Calculated properties

With HSE06-D3(BJ)//r²SCAN+rVV10, we obtain for the etch step (*Ge)GeI3 + I(g) → *Ge• + GeI4(g) (I• breaking the last Ge-Ge back bond) on Ge(111), with one H on each top Ge atom (1.25 nm² cell) (remark: not checked against measurements; its electronic state is in doubt; other bonds change too) a desorption energy of the gaseous product of 0.77 eV.

Calculations on a Ga atom (bonded to 5 O; 3.31 Å from the defect) at an O vacancy holding one H (charge +1; as H on metal; the missing O was bonded to 3 Ga; nearest metals Ga at 1.7 Å, Ga at 2.3 Å, Ga at 2.5 Å, Ga at 2.9 Å and Ga at 3.3 Å) in amorphous Ga-Zn mixed oxide with a molar Ga-to-Zn ratio of 5:1 with LAK on r²SCAN geometries (remark: such values missed their lab check; a learned potential made the glass) yield a quadrupole coupling C_Q of ⁷¹Ga of 14.6 MHz.

Calculations on B at an W site in a-W64B20N16 (mean over sites) with PBEsol on r²SCAN geometries (remark: not checked against measurements; a learned potential made the glass; only 1 site gave a value; sites were chosen for an easy hop of the host's atom) yield a binding energy to a neighbouring W vacancy (positive if they attract) of 0.16 eV and an activation energy of the vacancy hop relative to W's own (barrier difference less binding) of 0.17 eV.

Calculations on an O atom (bonded to 1 In and 3 Zn; 3.84 Å from the defect) (the lower in shift of 2 such) at an O vacancy (charge +2; the missing O was bonded to 4 Zn; nearest metals Zn at 2.2 Å, Zn at 2.4 Å, Zn at 2.5 Å, Zn at 2.8 Å and Zn at 3.5 Å) in amorphous In-Zn mixed oxide with a molar In-to-Zn ratio of 1:3 with r2SCAN (remark: not checked against measurements; a learned potential made the glass; without the cell's charged background, about 0.2 eV higher per unit of positive charge; with the core hole its sign may differ) yield an initial-state O 1s binding-energy shift (relative to its element's mean in the defect-free film) of -0.11 eV and an initial-state O 1s binding-energy shift (relative to the same atom without the defect) of -0.05 eV.

With HSE06, we obtain for Hf on Al's site next to a vacancy of O in alpha-Al2O3 (space group R-3c) (in its lowest form at each charge) (remark: the spin is unsure; the supercell may bias an open shell's anisotropy; not checked against measurements) a change in formation energy at a hydrostatic volume change of -1.5% (charge -1, Fermi level at the valence band top) of 239 meV, a change in formation energy at a hydrostatic volume change of +1.5% (charge -1, Fermi level at the valence band top) of -239 meV, a change in formation energy at -2% biaxial strain in the (001) plane (charge -1, Fermi level at the valence band top) of 456 meV, a change in formation energy at +2% biaxial strain in the (001) plane (charge -1, Fermi level at the valence band top) of -689 meV, a change in formation energy at -1% strain under uniaxial stress along [100] in the most favourable orientation (charge -1, Fermi level at the valence band top) of 28 meV and a change in formation energy at +1% strain under uniaxial stress along [100] in the most favourable orientation (charge -1, Fermi level at the valence band top) of -163 meV.

With r²SCAN ΔSCF, we obtain for a metal with a share of the trapped electrons at an O vacancy (charge 0) in amorphous phase of In-Ga-Zn-O with 2:3:1 cation stoichiometry (remark: not checked against measurements; a learned potential made the glass; some sites may ionize in a larger cell; some sites include a lasting rearrangement of the glass) a core-level In 3d binding-energy shift (relative to its element's mean in the defect-free film, mean over 26 sites where that is In) of -0.39 eV, a core-level In 3d binding-energy shift (relative to its element's mean in the defect-free film, lowest of 26 sites where that is In) of -1.17 eV, a core-level In 3d binding-energy shift (relative to its element's mean in the defect-free film, highest of 26 sites where that is In) of 0.07 eV, a scatter (1σ) of the core-level In 3d binding-energy shift (over 26 sites where that is In) of 0.29 eV, a core-level In 3d binding-energy shift (relative to its element's mean in the defect-free film, mean over the 8 sites where it's bonded to 3 O) of -0.43 eV and a core-level In 3d binding-energy shift (relative to its element's mean in the defect-free film, mean over the 13 sites where it's bonded to 4 O) of -0.35 eV.

Calculations on the reaction RhF3* → RhF2* + F* on Al/Rh-terminated RhAl(110) precovered with 3.0 Cl per nm² (1.01 nm² cell) with rev-vdW-DF2 (remark: this method missed its lab check on clean surfaces' barriers; the saddle has no imaginary mode on a rigid slab; the saddle is mainly another motion than the bond's breaking; further bonds break past the saddle) yield an activation barrier from the adsorbed reactant of 0.40 eV and a reverse activation barrier from the separately adsorbed products of 0.73 eV.

With PBEsol on HSE06 geometries, we obtain for a lithium dopant on a gallium site adjacent to beryllium at an interstitial site in alpha-GaN (charge +1, spin 1/2, about Cs symmetry) a net spin on all the Be atoms of 0.00 electrons, a net spin on all the Ga atoms of 0.00 electrons, a net spin on all the Li atoms of 0.02 electrons and a net spin on all the N atoms of 0.98 electrons.

Calculations on the reaction Si-H* + Zr(MeCp)2Me(OMe) → Si-Zr(MeCp)2(OMe)* + CH4 (ligand exchange on a hydrogen-ended surface) on Si(100)-(2×1) with a monolayer of hydrogen (one H on every dimerized Si) (1.18 nm² cell) with r²SCAN+rVV10 (remark: crowded by its periodic images) yield a change in the cell's outward dipole (at the transition state, from the surface before the step) of 0.72 e Å, a Hirshfeld charge of the reacting Si atom (at the transition state) of 0.00 e, a Hirshfeld charge of the reacting H atom (at the transition state) of -0.05 e, a Hirshfeld charge of the reacting Zr atom (at the transition state) of 0.89 e and a Hirshfeld charge of the reacting C atom (at the transition state) of -0.22 e.

Calculations on PtCl2(CO)2* ⟶ PtCl(CO)2* + Cl* on a 5.7 nm⁻² I-precovered, Si-terminated PtSi(011) surface (b < a < c) (1.58 nm² cell) with harmonic transition-state theory on RPBE//rev-vdW-DF2 (remark: the surface itself rearranges; it may split as it lands; the barrier may be far too high, as the top wasn't joined to the reactant; no saddle, as the path falls straight to the products; may be too fast, as any rise to the separated fragments isn't counted; the reactant is unbound in this method, so this means little) yield a log10 of the forward rate constant in s⁻¹ (200 °C) of -8.2, a log10 of the forward rate constant in s⁻¹ (300 °C) of -4.7 and a log10 of the forward rate constant in s⁻¹ (400 °C) of -2.1.

With r²SCAN+rVV10//rev-vdW-DF2, we obtain for the reaction HCOOH* → HCO* + OH* on Rh(111) precovered with 1.9 (Cp) per nm² (1.57 nm² cell) (remark: the same calculation in rev-vdW-DF2 missed its lab check on clean surfaces' barriers; the slab's lower magnetic state isn't used; the clean surface's cell may differ in width) an energy of the transition state less that on the clean surface, both relative to the gas of -0.15 eV.

With r²SCAN+rVV10 on r²SCAN geometries, we obtain for an extra Ti atom in hydrogenated amorphous silicon nitride (SiN:H) with 20% H (mean over cells' lowest sites) (remark: not checked against measurements; the glass is a bond-switching model) a transition level above valence band (+3/+2) of 0.47 eV, a transition level above valence band (+2/+1) of 0.83 eV and a transition level above valence band (+1/0) of 2.12 eV.